Simulation summary

La<sub>2</sub>CuAlS<sub>5</sub> (Cmc2<sub>1</sub>), 600 K
functional: r2SCAN meta-GGA
lattice contribution to the thermal conductivity along a within one grain of size 100 nm: 1.3 W/m-K
lattice thermal conductivity κ<sub>L</sub> of an individual 100 nm crystallite along the b axis: 0.58 W/m-K
grain-interior phonon thermal conductivity parallel to c at 100 nm grain size: 0.72 W/m-K

Hg2WO4 (C2/c), at 300 K
functional: r²SCAN+rVV10
lattice contribution to the thermal conductivity along a within one grain of size 100 nm: 1.7 W/m-K
lattice thermal conductivity κ<sub>L</sub> of an individual 100 nm crystallite along the b axis: 0.79 W/m-K
grain-interior phonon thermal conductivity parallel to c at 100 nm grain size: 2.1 W/m-K

La<sub>2</sub>BiInO<sub>7</sub> (Imma), 300 K
functional: r2SCAN meta-GGA
lattice contribution to the thermal conductivity along a within one grain of size 100 nm: 2.9 W/m-K
lattice thermal conductivity κ<sub>L</sub> of an individual 100 nm crystallite along the b axis: 3.1 W/m-K
grain-interior phonon thermal conductivity parallel to c at 100 nm grain size: 2.7 W/m-K

CaSnSe<sub>3</sub> (R-3), 300 K
functional: r²SCAN+rVV10
lattice contribution to the thermal conductivity along a within one grain of size 100 nm: 1.7 W/m-K
lattice thermal conductivity κ<sub>L</sub> of an individual 100 nm crystallite along the b axis: 1.7 W/m-K
grain-interior phonon thermal conductivity parallel to c at 100 nm grain size: 1.6 W/m-K

Cu<sub>6</sub>TaNbS<sub>8</sub> (P-4m2), 300 K
functional: r2SCAN meta-GGA
lattice contribution to the thermal conductivity along a within one grain of size 100 nm: 2.3 W/m-K
lattice thermal conductivity κ<sub>L</sub> of an individual 100 nm crystallite along the b axis: 2.3 W/m-K
grain-interior phonon thermal conductivity parallel to c at 100 nm grain size: 2.5 W/m-K

CeVO4Cl (C2/m), at 600 K
functional: r2SCAN meta-GGA
lattice contribution to the thermal conductivity along a within one grain of size 100 nm: 1.6 W/m-K
lattice thermal conductivity κ<sub>L</sub> of an individual 100 nm crystallite along the b axis: 1.2 W/m-K
grain-interior phonon thermal conductivity parallel to c at 100 nm grain size: 1.8 W/m-K

BaCuScS<sub>3</sub> (Cmcm), 600 K
functional: r2SCAN meta-GGA
lattice contribution to the thermal conductivity along a within one grain of size 100 nm: 1.8 W/m-K
lattice thermal conductivity κ<sub>L</sub> of an individual 100 nm crystallite along the b axis: 0.90 W/m-K
grain-interior phonon thermal conductivity parallel to c at 100 nm grain size: 1.3 W/m-K

Ag<sub>2</sub>HgSiTe<sub>4</sub> (I-42m), 300 K
functional: r²SCAN+rVV10
lattice contribution to the thermal conductivity along a within one grain of size 100 nm: 0.41 W/m-K
lattice thermal conductivity κ<sub>L</sub> of an individual 100 nm crystallite along the b axis: 0.41 W/m-K
grain-interior phonon thermal conductivity parallel to c at 100 nm grain size: 0.33 W/m-K

Sc<sub>2</sub>SiS (R-3m), 300 K
functional: r2SCAN meta-GGA
remark: metallic, and in good metals electrons carry most of the heat; the lattice part leaves out scattering by electrons, so may be too high
lattice contribution to the thermal conductivity along a within one grain of size 100 nm: 12 W/m-K
lattice thermal conductivity κ<sub>L</sub> of an individual 100 nm crystallite along the b axis: 12 W/m-K
grain-interior phonon thermal conductivity parallel to c at 100 nm grain size: 11 W/m-K

MoBr3 (P63/mcm), at 600 K
functional: r²SCAN+U+rVV10
lattice contribution to the thermal conductivity along a within one grain of size 100 nm: 0.30 W/m-K
lattice thermal conductivity κ<sub>L</sub> of an individual 100 nm crystallite along the b axis: 0.30 W/m-K
grain-interior phonon thermal conductivity parallel to c at 100 nm grain size: 4.3 W/m-K

In<sub>2</sub>IrO<sub>6</sub> (Pnnm), 600 K
functional: r2SCAN meta-GGA
lattice contribution to the thermal conductivity along a within one grain of size 100 nm: 1.4 W/m-K
lattice thermal conductivity κ<sub>L</sub> of an individual 100 nm crystallite along the b axis: 2.9 W/m-K
grain-interior phonon thermal conductivity parallel to c at 100 nm grain size: 2.3 W/m-K

GeTeSe (P1), at 600 K
functional: r²SCAN+rVV10
lattice contribution to the thermal conductivity along a within one grain of size 100 nm: 1.9 W/m-K
lattice thermal conductivity κ<sub>L</sub> of an individual 100 nm crystallite along the b axis: 0.65 W/m-K
grain-interior phonon thermal conductivity parallel to c at 100 nm grain size: 0.33 W/m-K

PtSiSb (Pbca), 600 K
functional: r2SCAN meta-GGA
lattice contribution to the thermal conductivity along a within one grain of size 100 nm: 5.8 W/m-K
lattice thermal conductivity κ<sub>L</sub> of an individual 100 nm crystallite along the b axis: 4.2 W/m-K
grain-interior phonon thermal conductivity parallel to c at 100 nm grain size: 3.3 W/m-K

molybdenum dioxide (MoO<sub>2</sub>) (R3m), 300 K
functional: r²SCAN+U+rVV10
lattice contribution to the thermal conductivity along a within one grain of size 100 nm: 73 W/m-K
lattice thermal conductivity κ<sub>L</sub> of an individual 100 nm crystallite along the b axis: 73 W/m-K
grain-interior phonon thermal conductivity parallel to c at 100 nm grain size: 1.8 W/m-K

Sr2CuO2Br (R-3m), at 300 K
functional: r2SCAN meta-GGA
lattice contribution to the thermal conductivity along a within one grain of size 100 nm: 4.2 W/m-K
lattice thermal conductivity κ<sub>L</sub> of an individual 100 nm crystallite along the b axis: 4.2 W/m-K
grain-interior phonon thermal conductivity parallel to c at 100 nm grain size: 3.5 W/m-K

BaAg<sub>2</sub>O<sub>4</sub> (I4<sub>1</sub>/a), 600 K
functional: r2SCAN meta-GGA
lattice contribution to the thermal conductivity along a within one grain of size 100 nm: 3.3 W/m-K
lattice thermal conductivity κ<sub>L</sub> of an individual 100 nm crystallite along the b axis: 3.3 W/m-K
grain-interior phonon thermal conductivity parallel to c at 100 nm grain size: 3.6 W/m-K

barium orthotellurate (Ba<sub>3</sub>TeO<sub>6</sub>) (R-3), 300 K
functional: r2SCAN meta-GGA
lattice contribution to the thermal conductivity along a within one grain of size 100 nm: 2.0 W/m-K
lattice thermal conductivity κ<sub>L</sub> of an individual 100 nm crystallite along the b axis: 2.0 W/m-K
grain-interior phonon thermal conductivity parallel to c at 100 nm grain size: 1.8 W/m-K

Cs<sub>2</sub>BeCrS<sub>4</sub> (Fddd), 300 K
functional: r²SCAN+rVV10
lattice contribution to the thermal conductivity along a within one grain of size 100 nm: 2.2 W/m-K
lattice thermal conductivity κ<sub>L</sub> of an individual 100 nm crystallite along the b axis: 0.62 W/m-K
grain-interior phonon thermal conductivity parallel to c at 100 nm grain size: 0.41 W/m-K

maricite sodium iron phosphate, 300 K
functional: r²SCAN+U
lattice contribution to the thermal conductivity along a within one grain of size 100 nm: 2.0 W/m-K
lattice thermal conductivity κ<sub>L</sub> of an individual 100 nm crystallite along the b axis: 3.8 W/m-K
grain-interior phonon thermal conductivity parallel to c at 100 nm grain size: 2.8 W/m-K

Ba<sub>2</sub>SnS<sub>3</sub>F<sub>2</sub> (Pnma), 300 K
functional: r2SCAN meta-GGA
lattice contribution to the thermal conductivity along a within one grain of size 100 nm: 2.1 W/m-K
lattice thermal conductivity κ<sub>L</sub> of an individual 100 nm crystallite along the b axis: 1.4 W/m-K
grain-interior phonon thermal conductivity parallel to c at 100 nm grain size: 1.4 W/m-K

Ba3As2P (P-62m), at 300 K
functional: r²SCAN+rVV10
lattice contribution to the thermal conductivity along a within one grain of size 100 nm: 1.8 W/m-K
lattice thermal conductivity κ<sub>L</sub> of an individual 100 nm crystallite along the b axis: 1.8 W/m-K
grain-interior phonon thermal conductivity parallel to c at 100 nm grain size: 1.9 W/m-K

AgCuPS<sub>4</sub> (I-4), 300 K
functional: r2SCAN meta-GGA
remark: metallic, and in good metals electrons carry most of the heat; the lattice part leaves out scattering by electrons, so may be too high
lattice contribution to the thermal conductivity along a within one grain of size 100 nm: 1.0 W/m-K
lattice thermal conductivity κ<sub>L</sub> of an individual 100 nm crystallite along the b axis: 1.0 W/m-K
grain-interior phonon thermal conductivity parallel to c at 100 nm grain size: 0.75 W/m-K

MnSiO3 (Pbcn), at 600 K
functional: r²SCAN+U
lattice contribution to the thermal conductivity along a within one grain of size 100 nm: 1.1 W/m-K
lattice thermal conductivity κ<sub>L</sub> of an individual 100 nm crystallite along the b axis: 1.1 W/m-K
grain-interior phonon thermal conductivity parallel to c at 100 nm grain size: 2.8 W/m-K

cadmium pyroborate (Cd<sub>2</sub>B<sub>2</sub>O<sub>5</sub>) (P-1), 300 K
functional: r2SCAN meta-GGA
lattice contribution to the thermal conductivity along a within one grain of size 100 nm: 2.2 W/m-K
lattice thermal conductivity κ<sub>L</sub> of an individual 100 nm crystallite along the b axis: 1.8 W/m-K
grain-interior phonon thermal conductivity parallel to c at 100 nm grain size: 1.7 W/m-K

strontium peroxide (SrO<sub>2</sub>) (C2/c), 300 K
functional: r2SCAN meta-GGA
lattice contribution to the thermal conductivity along a within one grain of size 100 nm: 3.0 W/m-K
lattice thermal conductivity κ<sub>L</sub> of an individual 100 nm crystallite along the b axis: 3.0 W/m-K
grain-interior phonon thermal conductivity parallel to c at 100 nm grain size: 2.7 W/m-K

terbium disulfide (TbS<sub>2</sub>) (P2<sub>1</sub>/c), 300 K
functional: r2SCAN meta-GGA
lattice contribution to the thermal conductivity along a within one grain of size 100 nm: 1.9 W/m-K
lattice thermal conductivity κ<sub>L</sub> of an individual 100 nm crystallite along the b axis: 2.3 W/m-K
grain-interior phonon thermal conductivity parallel to c at 100 nm grain size: 2.1 W/m-K

NiPtHfO6 (P42nm), at 300 K
functional: r²SCAN+U
lattice contribution to the thermal conductivity along a within one grain of size 100 nm: 4.8 W/m-K
lattice thermal conductivity κ<sub>L</sub> of an individual 100 nm crystallite along the b axis: 4.8 W/m-K
grain-interior phonon thermal conductivity parallel to c at 100 nm grain size: 3.4 W/m-K

CsYHgSe3 (Cmcm), at 300 K
functional: r²SCAN+rVV10
lattice contribution to the thermal conductivity along a within one grain of size 100 nm: 1.2 W/m-K
lattice thermal conductivity κ<sub>L</sub> of an individual 100 nm crystallite along the b axis: 0.39 W/m-K
grain-interior phonon thermal conductivity parallel to c at 100 nm grain size: 0.95 W/m-K

YZnAsO (P4/nmm), 300 K
functional: r2SCAN meta-GGA
lattice contribution to the thermal conductivity along a within one grain of size 100 nm: 5.1 W/m-K
lattice thermal conductivity κ<sub>L</sub> of an individual 100 nm crystallite along the b axis: 5.1 W/m-K
grain-interior phonon thermal conductivity parallel to c at 100 nm grain size: 1.5 W/m-K

Ga<sub>2</sub>AlAsTe<sub>3</sub> (Cm), 300 K
functional: r²SCAN+rVV10
lattice contribution to the thermal conductivity along a within one grain of size 100 nm: 2.7 W/m-K
lattice thermal conductivity κ<sub>L</sub> of an individual 100 nm crystallite along the b axis: 5.9 W/m-K
grain-interior phonon thermal conductivity parallel to c at 100 nm grain size: 2.6 W/m-K

gallium arsenate (GaAsO<sub>4</sub>) (I4<sub>1</sub>md), 600 K
functional: r2SCAN meta-GGA
lattice contribution to the thermal conductivity along a within one grain of size 100 nm: 4.6 W/m-K
lattice thermal conductivity κ<sub>L</sub> of an individual 100 nm crystallite along the b axis: 4.6 W/m-K
grain-interior phonon thermal conductivity parallel to c at 100 nm grain size: 7.0 W/m-K

BaDy<sub>2</sub>PdO<sub>5</sub> (P4/mbm), 300 K
functional: r2SCAN meta-GGA
lattice contribution to the thermal conductivity along a within one grain of size 100 nm: 2.4 W/m-K
lattice thermal conductivity κ<sub>L</sub> of an individual 100 nm crystallite along the b axis: 2.4 W/m-K
grain-interior phonon thermal conductivity parallel to c at 100 nm grain size: 3.1 W/m-K